Simulation summary

Formula & Symmetry & Case & Method & Remark & Result & measured \\
\hline
ordered Ga0.5Al0.5Se & P-6m2, #187 & -3% biaxial strain in the (0001) plane, other dimensions held & HSE06+D3 & - & ⟨dNN⟩ 2.417 angstrom; shortest Al nearest-neighbour distance 2.412 angstrom; longest center-to-vertex distance in the Al coordination polyhedron 2.570 angstrom & - \\
Au2ClI5Na4 & C2/m, #12 & - & PBEsol & - & average volume per atom 29.8 Å³ per atom & - \\
Sc2S2Te & P-3m1 & - & SOGGA & - & average volume per atom 21.9 Å³ per atom & - \\
O8Ti3W & Immm, #71 & -1.2% biaxial strain in the (001) plane & r2SCAN & - & DOS spin polarization near EF 53.47 %; highest spin magnetic moment among all atomic sites 0.856 μB; strain energy Es 6.327 meV/atom; ⟨σ∥⟩ (tension positive) -7.546 GPa & - \\
Co4NbRh & F-43m, #216 & spins parallel & PBEsol & - & DOS spin polarization near EF -61.68 %; highest spin magnetic moment among all atomic sites 1.354 μB & - \\
MnCoNi4 & Pmmm & - & MACE-MPA-0 (machine-learned potential) & - & compression modulus 173 GPa & - \\
Mg2Pb5S5Se2 & Cm, #8 & -3% uniaxial strain along [010] & PBEsol & - & strain energy Es 4.682 meV/atom; axial stress under uniaxial loading (tensile positive) -2.031 GPa & - \\
Ni2PdPtSi4 & P1, #1 & P1 order with 33% unlike pairs & HSE06 & doubtful: it includes the strain energy of another functional's geometry & E_form -0.62 eV per atom & - \\
CCa2Fe2Pb2 & C2/m, #12 & -3% biaxial strain in the (001) plane & r2SCAN & - & computed band gap 0.00 eV & - \\
C4H4N6S5 & P21/c, #14 & - & rVV10 & - & compression modulus 23 GPa & - \\
AuCa2In4Li & Amm2, #38 & on the lattice of Sr2LiAuIn4 & HSEsol+SOC & - & density of states within about 0.2 eV of the Fermi energy 0.292 states/eV per atom & - \\
GeMn3 & Pm-3m, #221 & - & WC & - & computed band gap 0.00 eV & GeMn3 (phase not stated): band gap = 0 eV (a metal, no gap) \\